HSE06+D3(BJ) run on TaMo3S4Se4 (space group P1) finished: electronic density of states near the Fermi level (within about 0.4 eV) = 0.210 states/eV per atom
SCAN run on B11 TiAg (space group P4/nmm) finished: electronic density of states near the Fermi level (within about 0.4 eV) = 0.518 states/eV per atom
GGA-PBEsol run on LaZnC (space group C2/m), Al replacing Zn, 1 of 8 replaced finished: electronic density of states near the Fermi level (within about 0.4 eV) = 0.654 states/eV per atom
GGA-PBEsol run on Ba2YZrO6 (space group C2/m), neutral O vacancy (4-fold site), 30-atom cell finished: electronic density of states near the Fermi level (within about 0.4 eV) = 0.672 states/eV per atom
r2SCAN meta-GGA run on Zr5ZnSb3 (space group P63/mcm), Li substituting for Zn, 1 in 4 finished: electronic density of states near the Fermi level (within about 0.4 eV) = 0.513 states/eV per atom
DFT-LDA run on MgRh2Pt (space group P4/mmm), Pb replacing Mg, 1 of 8 replaced finished: electronic density of states near the Fermi level (within about 0.4 eV) = 0.944 states/eV per atom
BEEF-vdW run on Sc5Se4 (space group I4/m), Te replacing Se, 1 of 12 replaced finished: electronic density of states near the Fermi level (within about 0.4 eV) = 0.877 states/eV per atom
HSE12s run on L12 MnPt3 (space group Pm-3m) finished: electronic density of states near the Fermi level (within about 0.4 eV) = 0.437 states/eV per atom, electron spin polarization in an energy window around EF = 7.79 %, largest local spin magnetic moment μ_spin = 4.419 μB [measured: ordered moment = 3.6 μB (Cu3Au type, for Mn, 77 K, neutron diffraction and magnetization)]
HSE06 hybrid DFT run on MgCo6GaC2 (space group Fm-3m), neutral Mg vacancy defect, simulation box of 40 atoms finished: electronic density of states near the Fermi level (within about 0.4 eV) = 0.234 states/eV per atom, electron spin polarization in an energy window around EF = 12.95 %, total spin magnetic moment of the cell = 34.03 μB, largest local spin magnetic moment μ_spin = 1.628 μB
GGA-PBEsol run on Ca2FeWO6 (space group R3), Mo replacing W, 1 of 4 replaced finished: electronic density of states near the Fermi level (within about 0.4 eV) = 0.264 states/eV per atom, electron spin polarization in an energy window around EF = -97.31 %, total spin magnetic moment of the cell = 16 μB, largest local spin magnetic moment μ_spin = 3.567 μB
GGA-PBEsol run on Ti2Si3 (space group P6_3/mmc) finished: electronic density of states near the Fermi level (within about 0.4 eV) = 0.537 states/eV per atom
GGA-PBEsol run on Ba2CaAu (space group R3m), neutral Ba self-interstitial, simulation box of 28 atoms (remark: doubtful: the cell, or its vacuum, may be too small for this result) finished: electronic density of states near the Fermi level (within about 0.4 eV) = 1.151 states/eV per atom
r2SCAN meta-GGA run on La4GePTe2 (space group P2/m), Se replacing P, 1 of 4 replaced finished: electronic density of states near the Fermi level (within about 0.4 eV) = 0.354 states/eV per atom
HSE06 hybrid DFT run on Nb2Mo2C3 (space group C2/m) (remark: doubtful: the cell isn't fully relaxed) finished: electronic density of states near the Fermi level (within about 0.4 eV) = 0.326 states/eV per atom
TPSS run on NbRhP (space group Pnma) finished: electronic density of states near the Fermi level (within about 0.4 eV) = 0.617 states/eV per atom
GGA-PBEsol run on SrAuAg2 (space group R3m), Cd replacing Ag (10-fold site), 1 of 16 replaced finished: electronic density of states near the Fermi level (within about 0.4 eV) = 0.349 states/eV per atom